Computed values

rhombohedral Pd<sub>3</sub>Al<sub>2</sub>Sn<sub>3</sub> [R-3m] by HSE06 → volume 18.6 Å³ per atom